Calculated properties

- amorphous form of InGaZnO4, O atom (neighbours Zn at 1.94 Å (which has 4 O), Zn at 2.04 Å (4 O), In at 2.16 Å (5 O), In at 2.17 Å (6 O); 3.98 Å from the defect) at an O vacancy (charge 0; the missing O was bonded to 1 In, 1 Ga and 1 Zn; nearest metals Zn at 1.6 Å, Ga at 1.9 Å, In at 1.9 Å, Ga at 2.6 Å and Ga at 3.0 Å), broadening width 1 eV, energies corrected to reproduce the experimental peak in ZnO: r2SCAN with a full core hole (remark: such values missed their lab check; a learned potential made the glass) O K-edge XANES onset energy at σ = 0.25 Mb 531.69 eV, absorption-weighted mean photon energy ⟨E⟩ at the O K edge from 528 to 548 eV 538.75 eV, O K-edge NEXAFS peak position (1st of 3) 533.8 eV, energy of the 2nd of 3 peaks in the O K-edge XANES 537.6 eV, energy of the 3rd of 3 peaks in the O K-edge XAS spectrum 542.2 eV
- the gas-phase dissociative ionization e⁻ + WI3 → WI2⁺ + I + 2 e⁻: r2SCAN-D4//ωB97X-D3(BJ) (remark: not checked against measurements) thermochemical reaction threshold ΔE(0 K) 10.70 eV
- second intermediate in the aqueous cleavage of the Si-O bond of SiF2-O in the ring SiF2O(SiH2O)3 (a cluster model of SiO2) by HF2⁻, 3 further explicit waters, etchant at 1 mol/L, associative path; at this point: adduct: B3LYP-D4/C-PCM Si–O_LG distance (LG: leaving group) 1.811 Å
- CH3CNHCH3 on the (10-15) surface of ruthenium: rev-vdW-DF2 net atoms-in-molecules (AIM) charge of the adsorbate -0.10 e, ΔΦ (after minus before adsorption) at one adsorbate per 1.35 nm² -0.67 eV, highest harmonic vibrational frequency of the adsorbate 3197 cm-1
- reaction Co(CO)2(NO)(PH3)(g) + e⁻ → Co(CO)(NO)(PH3)⁺(g) + CO(g) + 2e⁻: PBE0-D3(BJ)//ωB97X-D3(BJ) (remark: not checked against measurements) thermochemical reaction threshold ΔE(0 K) 8.38 eV
- Hf(MeCp)2Me(OMe) adsorbed on amorphous Al2O3 with 7.2 OH per nm², molecular adsorption, coverage 0.45 nm⁻²: rev-vdW-DF2//r2SCAN+rVV10 (remark: not checked against measurements; one small patch, and a learned potential made the glass; the surface is metastable, as it has a lower form; a bond of the surface opens) ΔE_ads (negative means binding) -1.24 eV
- MoO on the (111) surface of molybdenum: rev-vdW-DF2 shortest bond from adsorbate Mo to surface Mo 2.49 Å, shortest interfacial O–Mo bond, adsorbate O to surface Mo 1.93 Å, d(Mo–O) in the adsorbate 1.94 Å
- the gas-phase dissociative electron attachment e⁻ + GeCl2(OMe2) → GeCl2⁻ + Me2O: r2SCAN-D4//ωB97X-D3(BJ) (remark: not checked against measurements) thermochemical reaction threshold ΔE(0 K) -0.84 eV
- hexagonal SiC (silicon carbide) in P6_3mc, polytype 4H, hydrostatic tensile loading: DFT (PBEsol) (remark: not checked against measurements) theoretical strength in hydrostatic tension at the first true-stress peak 38.9 GPa, average engineering linear strain at the stress maximum 16 %
- cubic diamond (carbon), F on a lattice site (F_C), defect charge -1, spin moment 2 μB, concentration 1·10²⁰ cm⁻³, neglecting scattering by free electrons and holes: PBEsol (partly with r2SCAN force constants) + T-matrix and Boltzmann transport (remark: the same calculation in r2SCAN missed its lab check on dopants that give free carriers; leaves out scattering by the defect's spin or reorientation; from a small supercell, whose images affect the defect strongly) avg. phonon-defect scattering rate (ΔM only, f = 4 THz) 0.016 ns⁻¹, avg. phonon-defect scattering rate (ΔM only, f = 6 THz) 0.088 ns⁻¹, avg. phonon-defect scattering rate (ΔM only, f = 8 THz) 0.32 ns⁻¹, avg. phonon-defect scattering rate (ΔM only, f = 12 THz) 2.6 ns⁻¹, avg. phonon-defect scattering rate (ΔM only, f = 16 THz) 17 ns⁻¹, avg. phonon-defect scattering rate (ΔM only, f = 24 THz) 24 ns⁻¹
- gas-phase negative ion formation via e⁻ + SiCl4 → SiCl3 + Cl⁻: PBE0-D3(BJ)//ωB97X-D3(BJ) (remark: not checked against measurements) thermochemical reaction threshold ΔE(0 K) 1.03 eV
- clean W(110) surface with adsorbed methanol, molecular adsorption, coverage 0.88 nm⁻²: r2SCAN+rVV10 E_def(surface) 0.10 eV, adsorbate preparation energy 0.03 eV, adsorbate-surface interaction energy E_int at the adsorbed geometry -1.18 eV, nonlocal correlation contribution to the adsorption energy (dispersion) -0.24 eV, ΔZPE of adsorption 0.05 eV, highest harmonic wavenumber of the adsorbate 3659 cm-1
- polar orthorhombic zirconia, Zr-site Ta (Ta_Zr): DD-RSH-CAM (remark: this method missed its lab check on levels) spectral width of the emission at T = 300 K (h⁺ capture, initial q = 0) 0.71 eV
- one Ta-for-Al substitution 5.4 Å deep in Al3Ti(110) with Al termination: r2SCAN+rVV10 on rescaled rev-vdW-DF2 geometries (remark: the same calculation in rev-vdW-DF2 missed its lab check on pure metals) E_sub (Ta replacing Al, solid Ta and Al as references) 1.33 eV
- GeH2 on α-cristobalite SiO2(101) with 4.9 single silanols per nm², molecular adsorption, coverage 0.61 nm⁻²: rev-vdW-DF2//r2SCAN+rVV10 (remark: the same calculation in r2SCAN+rVV10 missed its lab check; at best metastable, as a reacted form is lower in r2SCAN+rVV10) ΔE_ads (negative means binding) -0.83 eV
- reaction RuF(CO)2⁺(g) → Ru(CO)2(g) + F⁺(g): ωB97M-V//ωB97X-D3(BJ) (remark: not checked against measurements; a ground state's spin is unsure) E_diss at 0 K 13.32 eV
- interstitial H in amorphous In-Ga-Zn oxide (In:Ga:Zn = 10:1:1), mean over O sites bonded to 3 In: DFT (r2SCAN) (remark: a learned potential made the glass; not checked against measurements) energy relative to the average O site, charge +1 -0.25 eV
- one He atom on free-standing pristine monolayer 1H-MoS2: transition-state theory on HSE06-D3(BJ) on r2SCAN+rVV10 geometries (remark: not checked against measurements; rough, by a factor of ten or more; no tunnelling) log10 k (through-sheet barrier-crossing rate k in s⁻¹ per opening, from gas at 1 bar, 25 °C) -83.7, log10 k (through-sheet barrier-crossing rate k in s⁻¹ per opening, from gas at 1 bar, 400 °C) -33.4
- reaction Si(SiH3)2(OH)-SiH3 + F⁻ (Si-Si cleavage, aqueous, Si cluster model), no further explicit waters, etchant at 1 mol/L, associative path: LC-ωPBE-D3(BJ)/SMD//B3LYP-D4 (remark: this method missed its lab check; the change with temperature is unreliable; with so few waters the separated reactants lie too high, so the etchant seems too reactive) log₁₀(k_TST/s⁻¹) per bond (80 °C, [etchant] = 1 M) 6.5
- reaction Ir(C2H4)2(Cp)* + H* → Ir(C2H4)2* + CpH* on Ir(111): r2SCAN+rVV10//rev-vdW-DF2 (remark: the same calculation in rev-vdW-DF2 missed its lab check; the path may rise further; only an estimate, as no saddle converged) activation energy relative to the separately adsorbed reactants 1.24 eV
- a-In–Ga–Zn–O with cation ratio In:Ga:Zn = 2:1:1, Zn atom (neighbours O at 1.92, 1.93 and 2.19 Å; H at 1.63 and 1.68 Å; nearest metal Zn at 2.80 Å; 1.63 Å from the defect) at an O vacancy holding two H (charge +1; as two H on metals; the missing O was bonded to 1 In, 1 Ga and 1 Zn; nearest metals Zn at 1.7 Å, Ga at 2.0 Å, In at 2.3 Å, Ga at 2.8 Å and Zn at 3.6 Å): LAK on r2SCAN geometries (remark: a learned potential made the glass; the structure isn't a minimum in HSE06; the isotropic part lacks core polarization; this form is never the stable one in HSE06) isotropic HFCC of ⁶⁷Zn -41.8 MHz, smallest-magnitude principal value of the ⁶⁷Zn hyperfine tensor -24.6 MHz, ⁶⁷Zn hyperfine tensor eigenvalue of second-largest magnitude -39.0 MHz, largest-magnitude principal component of the zinc-67 hyperfine interaction -61.8 MHz
- gaseous ZrF(NMe2)3: PBE0-D3(BJ) r(Zr-F) between the central atom and the ligand 1.947 Å, r(Zr-N) between the central atom and the ligand 2.033 Å, IAO partial charge of the central Zr atom 1.50 e, atoms-in-molecules (AIM) charge of the central Zr atom 2.46 e
- pseudomorphic Ti on bare TiN(111), ending in Ti, 2-ML overlayer: r2SCAN+rVV10 (remark: the slab's magnetism may be an artefact) work function 4.11 eV, minimum first-layer–substrate Ti distance 2.97 Å, abs(ms) per atom in the topmost layer, Hirshfeld partitioning 1.25 Bohr magnetons, Ed − EF of the surface layer 1.12 eV
- SiCl2N(C(CH3)(NCH3))(CH3) adsorbed on Ni/Si-terminated NiSi(111): RPBE//rev-vdW-DF2 (remark: the same calculation in rev-vdW-DF2 missed its lab check) formation energy, gas references CH4, NH3, SiH4, HCl and H2 3.31 eV
- the gas-phase reaction V(NHMe)4 → VH(NHMe)3 + HN=CH2: transition-state theory on r2SCAN-D4//PBE0-D3(BJ) (remark: not checked against measurements; the saddle lies below the separated products) log10 k_uni (s⁻¹) in the high-pressure limit at 200 °C -8.0, log10 k_uni (s⁻¹) in the high-pressure limit at 300 °C -4.2, log10 k_uni (s⁻¹) in the high-pressure limit at 400 °C -1.5
- the aqueous cleavage of the Si-O bond of Si(OH)3-OAl(OH)2(H2O) (a cluster model of a silicate of Al) by F⁻, 3 further explicit waters, etchant at 1 mol/L, associative path: r2SCAN-D4/SMD//B3LYP-D4 (remark: this method missed its lab check; includes the metal's uptake of water; the metal may hold too few waters; forms with a further bridge, which can be much lower, were left out) reactant-complex free energy at 25 °C, referenced to the free reactants -29.6 kJ mol⁻¹, ΔG‡(TS1) vs. separated reactants (Si–F formation, 25 °C) 39.8 kJ mol⁻¹, Gibbs energy of the addition intermediate at 25 °C measured from the isolated reactants -2.4 kJ mol⁻¹, ΔG(isolated reactants → transition state 2) for cleavage of the Si–O bond at 25 °C 3.9 kJ mol⁻¹, Gibbs free energy of the product complex relative to the separated reactants at 25 °C -23.8 kJ mol⁻¹
- Al atom occupying an Ni site in amorphous Ni50Ta50, averaged over the different sites: RPBE on r2SCAN geometries (remark: not checked against measurements; a learned potential made the glass; only 2 sites gave a value) substitutional energy with respect to bulk aluminum and bulk nickel -0.10 eV
- clean TiN(100), reaction SiMe3(NMe2) → C5H14NSi* + H* (by C-H scission, on the surface's metal atoms; SiMe3(NMe2) = (dimethylamino)trimethylsilane), 1.16 nm² supercell, gas pressure 10 Pa: transition-state theory on optB88-vdW//r2SCAN+rVV10 (remark: r2SCAN+rVV10 missed its lab check on sticking probabilities) Arrhenius activation energy for reaction from the adsorbed state (250 °C) 1.41 eV, decadic logarithm of the rate coefficient in s⁻¹ for reaction out of the adsorbed state at 250 °C -1.3, log10(k_−1/s⁻¹) for the reverse step at 250 °C 1.5, log10 of the reactive sticking probability at 250 °C -10.5
- isolated neutral N–Cr atom pair, lowest state identified, atoms colliding head-on, vs. initial relative kinetic energy: scalar-relativistic PBE0 (remark: not checked against measurements) r_min(E = 1000 eV) 0.350 Å, r_min(E = 3000 eV) 0.2165 Å
- Cu2O(100) surface bearing 5.6 bridging OH groups per nm², representing the native oxide of copper, reaction Hf(NMe2)4 → Hf(NMe2)3* + NMe2* (Hf(NMe2)4 = tetrakis(dimethylamido)hafnium) at a full inhibitor layer of acetylacetone (enol) (bound by Hacac + OH* → C5H7O2* + H2O; 2.8 per nm²), 1.43 nm² supercell, gas pressure 10 Pa: transition-state theory on rev-vdW-DF2//r2SCAN+rVV10 (remark: not checked against measurements; a higher saddle may lie on the way; an unconfirmed saddle; with estimated vibrations) decadic logarithm of the rate coefficient in s⁻¹ for reaction out of the adsorbed state at 250 °C -22.2
- fluorinated wurtzite ZnO (10-10) surface with an F coverage of 11.9 nm⁻², ligand transfer F* + NbCl5 → Cl* + NbFCl4, which hands Cl to a top Zn atom (originally bonded to 4 F and 1 O), surface area of 1.34 nm² per cell: ωB97M-V//r2SCAN+rVV10 (remark: not checked against measurements; a ligand has nearly transferred in the adsorbed state; the surface is metastable, as it has a lower form) adsorption energy E_ads prior to reaction, with negative values for exothermic adsorption -1.73 eV
- the aqueous cleavage of the Si-H bond of Si(OSiH3)3-H (a cluster model of silicon's native oxide) by F⁻, 3 further explicit waters, etchant at 1 mol/L, associative path: LC-ωPBE-D3(BJ)/SMD//B3LYP-D4 (remark: this method missed its lab check; in ωB97M-V/SMD it lies below a neighboring minimum, so is no barrier from that side) ΔG‡(TS1) vs. separated reactants (Si–F formation, 25 °C) 48.5 kJ mol⁻¹